r²SCAN predicts that monoclinic Pt4S3Se in #3 has a modulus of elasticity in shear of 51 GPa and a tensile modulus of 137 GPa. r2SCAN+U predicts that triclinic CuNa2O4Ti in #2 has a modulus of elasticity in shear of 67 GPa and a tensile modulus of 169 GPa. r2SCAN+rVV10 gives monoclinic CsLaS2SeTl2 in #11 a modulus of elasticity in shear of 9.7 GPa and a tensile modulus of 25.1 GPa. r2SCAN+U predicts that monoclinic O4TaTi in #7 has a modulus of elasticity in shear of 81 GPa and a tensile modulus of 215 GPa. r²SCAN gives K2AgAuTe2 in C2/m a modulus of elasticity in shear of 5 GPa and a tensile modulus of 12 GPa. r²SCAN predicts that orthorhombic CaCdPt2Sr in #62 has a modulus of elasticity in shear of 25 GPa and a tensile modulus of 66 GPa. r²SCAN gives rhombohedral As7Ba2Cd4CeLiSr2 in #160 a modulus of elasticity in shear of 31 GPa and a tensile modulus of 77 GPa. r²SCAN predicts that monoclinic Li2MgNb4O8 in #10 has a modulus of elasticity in shear of 95 GPa and a tensile modulus of 240 GPa. r²SCAN predicts that hexagonal B6IrRe2 in #189 has a modulus of elasticity in shear of 238 GPa and a tensile modulus of 579 GPa. r²SCAN gives cubic OS3Zn4 in #215 a modulus of elasticity in shear of 37 GPa and a tensile modulus of 97 GPa. r²SCAN predicts that Cr2RuB12 in Pnnm has a modulus of elasticity in shear of 246 GPa and a tensile modulus of 565 GPa. r²SCAN gives Ti4Ta2C5 in C2/m a modulus of elasticity in shear of 170 GPa and a tensile modulus of 410 GPa.